Crystal	Symmetry	Theory	Result
CmSi3N5	P212121, #19	r2SCAN	N 2p electron count per atom (filled states) 4.5; occupied N 2p band centre relative to the VBM -3.23 eV
MgHfTi	P4/nmm, #129	r2SCAN	B0 66 GPa
ScCuSi	Pnma, #62	HSE06	theoretical Eg 0.00 eV
Y3Zn4Al7	C2/m, #12	r2SCAN	modulus of elasticity in shear 59.1 GPa; elastic modulus 144 GPa; negative ratio of transverse to axial strain 0.22; density 4.63 g/cc; bulk modulus under hydrostatic loading 85.5 GPa; elastic anisotropy (universal index) 0.21